DFT results

Calculations on NbWS₄ in Pmma with rev-vdW-DF2 (remark: doubtful) yield a N(E) within ~0.4 eV of EF of 0.434 states/eV per atom.
Calculations on the (10-10) surface of TaMoN2 in P-3m1 (7.4 Å film) with DFT-PBEsol yield a work function of 4.47 eV.
Calculations on Pb2GeSi3C3Sn3 in Cm with SevenNet-0 (machine-learned potential) (remark: doubtful: the cell and its end members may not have kept one structure) yield an energy relative to the composition-weighted average of GeSiCSn and PbSiCSn in their Cm forms of 56.94 meV/atom.
With DFT-PBE, we obtain for Pb₄GeSeTe₄(11-20) surface in R3m (film thickness 8.8 Å) (remark: doubtful: it includes the strain energy of another functional's geometry) a γ_surf of 0.18 J/m².
With PET-OMAD-S (machine-learned potential), we obtain for Ba₄Zn₂BiSb₃ in Cm a formation energy of -0.84 eV per atom.
With DFT-PBEsol, we obtain for N substituting for O (site 1 of 6) in NbV3O8 in Pmm2 (6.25% N) a N(E) within ~0.4 eV of EF of 0.363 states/eV per atom, a spin polarization around the Fermi energy of 55.94 %, a total spin moment ms of the cell of 6.561 μ_B and a max. atomic spin moment ms of 0.818 μ_B.
With DFT-HSE06, we obtain for SnSi₂(11-20) surface in P3m1 (hydrogen-terminated film, 8.3 Å thick) a calculated VBM–CBM gap of 1.82 eV.
Calculations on HfZr₂SSe₅ in Cm with PBE+D3(BJ) yield a cell volume per atom of 23.9 A^3/atom.